DFT results

With MACE-MPA-0 (machine-learned potential), we obtain for Ba2RuNbO6 (space group P4/mmm) (remark: without LO-TO splitting) a maximum zone-center phonon frequency (no LO-TO splitting) of 568 cm⁻¹.
Calculations on Fe3LaSi2 (space group P6/mmm) (no spin) with PW91 (remark: doubtful: it includes the strain energy of another functional's geometry) yield an E − EFM (reference started ferromagnetic) of 103.3 meV per Fe atom.
With LAK, we obtain for NbTiSr2O6 (space group P4/mmm) (+0.8% biaxial strain in the (100) plane) a mean density of states in a window of roughly ±0.2 eV centred on EF of 0.230 states/eV per atom.
Calculations on TiSi4C5 (space group R3m) (at 4 GPa) with DFT-LDA yield an electron effective mass of 1.08 m_e.